Task: estimate the BEEF-vdW result for tetragonal Mn₂V [#139].
Answer: volume 11.6 Å³ per atom

Q: What does MACE-MPA-0 (machine-learned potential) give for Zr2Au3 [P4/nmm]?
A: The volume is 19.6 Å³ per atom.